DFT-r2SCAN run on rubidium sodium ruthenium fluoride Rb2NaRuF6 in Fm-3m, cubic, (1 1 0) surface, slab thickness = 12.0 Å (remark: doubtful: the reference from which the result counts may be unsound) finished: surface energy = 0.34 J/m2
rMS-RPBEl run on (10-10) intermetallic La6RhCo2 surface in P-31m, trigonal, slab thickness = 12.1 Å (remark: doubtful: it includes the strain energy of another functional's geometry) finished: surface energy = 0.88 J/m2
DFT-PBEsol run on calcium copper arsenide CaCu8As4 in I4/m, tetragonal, (1 0 1) surface, slab thickness = 10.7 Å finished: surface energy = 1.10 J/m2
r2SCAN0 run on palladium thallium fluoride PdTl2F6 in Fm-3m, cubic, substitutional tin impurity at the thallium site, substitution level 1/8 finished: computed gap between filled and empty levels = 3.681 eV, net spin moment of the cell = 1 μB, largest spin moment on one atom = 0.683 μB
r2SCAN+rVV10 run on GaAl3B2P6 in C2, Ge substituting for P (next to 2 Al and 2 B), 1 in 18 finished: substitution energy = 1.78 eV
DFT-HSE06 run on rubidium copper carbide RbCuC2 in P4/mmm, tetragonal, (1 1 0) surface, slab thickness = 9.5 Å finished: electron affinity = 2.06 eV
PET-OMAD-S (machine-learned potential) run on Mg3Pb5S7Se in Cm, monoclinic, neutral vacant sulfur site (site 4 of 7), 48-atom supercell, referenced to the pure elements finished: formation energy = 3.07 eV
DFT-PBEsol run on intermetallic Rh2Co3 in P-6m2, hexagonal finished: density of states within about 0.4 eV of the Fermi level = 1.226 states/eV per atom, spin polarisation near the Fermi level = -15.62 %, largest spin moment on one atom = 1.739 μB
HSEsol run on YScSb2 in P-3m1, neutral Sb interstitial, 36-atom cell finished: density of states within about 0.4 eV of the Fermi level = 0.194 states/eV per atom
DFT-HSE06 run on (0 1 0) La2Co2Ge2N surface in C2/m, monoclinic, slab thickness = 7.9 Å (remark: doubtful: it includes the strain energy of another functional's geometry) finished: surface energy = 1.38 J/m2
Stillinger-Weber (force field) run on ordered Cd0.2Hg0.2Zn0.6Se in Imm2, orthorhombic finished: volume = 24.7 Å³/atom
rev-vdW-DF2 run on Y2Au2Bi in P4/mbm (remark: doubtful: it includes the strain energy of another functional's geometry) finished: formation energy = -0.86 eV/atom
DFT-HSE06 run on ordered W0.5Mo0.5SSe, atomically thin sheet (remark: doubtful) finished: ionization potential = 6.35 eV
DFT-r2SCAN run on η-carbide-type Ti4Cu2O, substitutional iron impurity at the titanium site (6-fold site), substitution level 1/16 finished: lattice constant a = 11.35 Å, mean distance from the doped site to its 6 nearest neighbours = 2.420 Å, change in volume per atom = -0.957 %
MACE-MPA-0 (machine-learned potential) run on intermetallic Ni4Au3In2 in C2/m, monoclinic finished: volume = 15.2 Å³/atom
rev-vdW-DF2 run on intermetallic BaMg5Al2 in Immm, orthorhombic finished: density of states within about 0.4 eV of the Fermi level = 0.438 states/eV per atom